protonolysis reaction Al(CH₃)₃(g) + HCl(g) → Al(CH₃)₂Cl(g) + CH₄(g) / transition-state theory with Eckart tunneling on CCSD(T)//ωB97X-D3(BJ) (remark: the same calculation in ωB97M-V missed its lab check on rates; overstated, as the saddle lies below the reactants) / log10 of the bimolecular rate constant in cm³/(molecule·s) at 100 °C (high-pressure limit): -13.8 / log10 of the bimolecular rate constant in cm³/(molecule·s) at 200 °C (high-pressure limit): -13.6 / log10 of the bimolecular rate constant in cm³/(molecule·s) at 300 °C (high-pressure limit): -13.4 / log10 of the bimolecular rate constant in cm³/(molecule·s) at 400 °C (high-pressure limit): -13.2
InN (indium nitride) in P6₃mc, hexagonal, selenium on a nitrogen site at an I2-type (0001) stacking fault, in the q = +1 charge state / r2SCAN / QTAIM charge of Se in the site adjacent to the fault plane: -0.93 e / shortest interatomic distance from Se at the site adjacent to the fault plane (closest site): 2.563 Å / Bader charge of Se far from the fault: -0.95 e / nearest-neighbor distance of Se far from the fault: 2.563 Å
Pt(MeCp)Me3 adsorbed on bare Ge(100), with buckled dimers (p(2×2)), coverage 0.78 × 10¹⁴ cm⁻², molecular state / rev-vdW-DF2//r²SCAN+rVV10 (remark: the same calculation in r2SCAN+rVV10 missed its lab check; partly dissociated, with a bond stretched by over 18%; at best metastable, as a reacted form is lower in r2SCAN+rVV10) / electronic adsorption energy ΔE_ads, exothermic negative: -1.33 eV
Σ3 (111)[11̄0] symmetric tilt CSL boundary in CsCl-type NiAl with Ni substituted by Cl, solute on the Ni site 1.7 Å away from the interface plane, boundary area of 0.57 nm² per solute atom / r2SCAN (remark: not checked against measurements) / energy change on moving the solute from a substitutional site in bulk NiAl to the segregation site: -0.07 eV
Cu at the Σ7 (0001) twist GB in hcp Ru, solute coverage of one atom per 1.33 nm² / PBEsol (remark: only its sign in r2SCAN was checked against measurements) / Rice-Wang ΔW_sep per solute, most favorable free-surface site on either side of the fracture (< 0 embrittling): -0.31 eV
vapor-phase oxidative addition (OA) step PtCl₂(CO) + CH₃CH₂I → Pt(C₂H₅)Cl₂I(CO) / CCSD(T)//ωB97X-D3(BJ) (remark: the same calculation in ωB97M-V missed its lab check on activation energies; backside and radical paths weren't searched; its basis overbinds saddles with such heavy atoms, so the barrier is probably too low) / enthalpy of activation at 298 K (singlet pathway, from separated reactants): -5.2 kJ mol⁻¹
alpha-quartz silica in P3₂21, trigonal, Na-C pair (Naᵢ–C_Si), charge +1, C1 symmetry, local vibrational mode: the highest of 5, in a phonon gap / r2SCAN / kinetic energy distribution (KED) fraction for one oxygen atom in the vicinity of the defect: 0.30 / KE(defect C)/KE(mode): 0.18 / fractional contribution to the kinetic energy of the mode from one oxygen atom located 1.42 Å from the defect carbon: 0.09 / fractional contribution to the kinetic energy of the mode from one oxygen atom located 1.37 Å from the defect carbon: 0.03
HfO₂/SiO₂ on Si₀.₇₅Ge₀.₂₅(001) pseudomorphically strained to Si, Ge atom (bonded to 1 P at 2.36 Å, 2 Si at 2.38 Å and 1 Ge at 2.44 Å; bonded to the added P; 1.7 Å into the Si0.75Ge0.25 from the Si0.75Ge0.25/SiO2 interface at the channel's lower face) at a Si dangling bond (backed by two Ge and one O) with P in place of the Si (charge 0; 0.3 Å into the Si0.75Ge0.25 from the Si0.75Ge0.25/SiO2 interface at the channel's lower face) in a stack / HSE06 (remark: one small model of the interface; the alloy is an ordered stand-in) / q_IAO(Ge) in the ground state: -0.09 e
CH₃CHCH adsorbed on Ru/Si-terminated CsCl-type RuSi(110) / rev-vdW-DF2 / shortest C–Si bond length between adsorbate and surface: 1.86 Å / shortest C–Ru bond length between adsorbate and surface: 2.22 Å / shortest H–Ru bond length between adsorbate and surface: 1.94 Å / longest C-H bond length in the adsorbate: 1.16 Å / r_max(C–C), adsorbate-internal bonds: 1.51 Å
clean Cu(111), Hf atom (bonded to 4 Cl, and to 4 Cu of the surface) of intact adsorbed HfCl4, adsorbed at a surface density of 1.14 × 10¹⁴ per cm² / r²SCAN+rVV10 / Hf-Cl bond length (min): 2.33 Å / maximum Hf–Cl bond length: 2.48 Å / distance from Hf to the nearest surface Cu atom: 2.50 Å / longest Hf–Cu(surf) bond length: 3.22 Å / height relative to the topmost heavy atom of the surface before adsorption: 2.3 Å
the reaction CO* → C* + O* on Rh(111) / r²SCAN+rVV10//rev-vdW-DF2 (remark: the same calculation in rev-vdW-DF2 missed its lab check; the slab's lower magnetic state isn't used) / barrier height from the adsorbed reactant to the transition state: 2.83 eV / transition-state level on the energy profile, with the gas-phase reactant as zero: 0.53 eV
thermal atomic layer deposition of NiSi₂ from sequential pulses of Ni(acac)2 and SiH₃N(CH₃)₂ on the Si-terminated NiSi₂(111) surface, doses: 10 Pa for 2 s then 100 Pa for 10 s, with 5 s purges, acac: acetylacetonate / a mean-field microkinetic model on optB88-vdW//rev-vdW-DF2 (worse than guessing on published processes) (remark: this model missed its lab check; the model has no sink for the precursor's carbon, so any that stays limits growth; saturation is unsure, as dense layers rebuild the surface; no growth of NiSi2, with solid SiO2 favoured; that may be false, as this functional puts deposition too far uphill; not yet steady) / net Ni deposition per ALD cycle at 100 °C: 0.016 atoms/nm² / net Si deposition per ALD cycle at 100 °C: 0.052 atoms/nm²
zincite (zinc oxide), H-Li pair (Hᵢ–Li_Zn), charge 0, C3v symmetry, local vibrational mode: the 2nd highest of 5, a bend or wag of H across its bond to O, 2-fold degenerate / RPBE at r²SCAN's lattice / vibrational frequency in the harmonic approximation: 690 cm^-1
isolated neutral Fe–Re atom pair, vs. Ecm, classical scattering on the repulsive part of V(r), lowest state found / scalar-relativistic LDA (remark: not checked against measurements) / momentum-transfer cross section at 100 eV: 3.83 Å² / momentum-transfer cross section at 300 eV: 2.59 Å² / momentum-transfer cross section at 1000 eV: 1.54 Å² / momentum-transfer cross section at 3000 eV: 0.860 Å²
Ag₂AlSc in Fm3̄m, cubic / HSE06 (remark: not checked against measurements) / combined area of the spin-up and spin-down Fermi surfaces: 20.7 Å⁻² / average carrier speed at the Fermi level: 7.74 ×10⁵ m/s / g(EF), electronic density of states per atom at the Fermi level: 0.320 states/(eV atom)
clean (001) surface of anatase TiO₂, etch step HBr(g) → Br (on 1 Ti) + H (on 1 O) (HBr splitting its H-Br bond, starting over Ti and O), cell area 1.28 nm² / r²SCAN+rVV10 (remark: not checked against measurements; no saddle was found) / ΔE‡ relative to the initial state: 0.00 eV